Simulation summary

Compound; Symmetry; System; Method; Result
cubic Co3Si7; Im-3m, #229; In_Si center (4-fold site), 1 in 28; r2SCAN; "lattice constant a 7.957 Å; mean distance from the doped site to its 4 nearest neighbours 2.495 Å; change in volume per atom 1.821 %"
tetragonal ScZr3Pd12; P4/mmm, #123; -; r2SCAN; "lattice constant a 3.986 Å; lattice constant c 16.00 Å"
Y2AgCu4Ga3; C222; Si substituting for Ga (4-fold site), 1 in 9; r2SCAN; "lattice constant a 5.855 Å; lattice constant b 5.842 Å; lattice constant c 10.02 Å; mean distance from the doped site to its 4 nearest neighbours 2.399 Å; change in volume per atom -0.497 %"
A15 V3Co; -; Hf_V center, 1 in 24; r2SCAN; "lattice constant a 4.646 Å; mean distance from the doped site to its 14 nearest neighbours 2.757 Å; change in volume per atom 1.987 %"